Simulation summary

Calculations on interstitial zinc in c-Si (defect charge +1, spin moment 1 μ$_B$, 1×10²⁰ defects per cm³, phonon-electron scattering not included) with HSE06 (partly with r2SCAN force constants) + T-matrix and Boltzmann transport (remark: the same calculation in r2SCAN missed its lab check on dopants that give free carriers; leaves out scattering by the defect's spin or reorientation) yield a κ$_L$ at 200 K of 118 W/m-K, a κ$_L$ at 400 K of 63.9 W/m-K and a κ$_L$ at 600 K of 45.2 W/m-K.